At the r2SCAN+rVV10 level, SrO-terminated tetragonal SrTiO3(001), initially clean, with 9.9 HBr nm⁻² adsorbed (in-plane supercell area: 1.21 nm2) (remark: a lower structure may exist; a rebuilt layer, which a real surface needn't reach) shows a mean QTAIM (Bader) atomic charge in the starting surface, surface O subsequently bonded to 1 added H of -1.37 e, a mean Bader charge of surface O bonded to 1 added H, after modification of -1.30 e, a mean length of the intact back bonds to Sr, Ti before the modification (surface O bonded to 1 H of the added atoms) of 2.359 Å and a mean length of the intact back bonds to Sr, Ti after the modification (surface O bonded to 1 H of the added atoms) of 2.376 Å.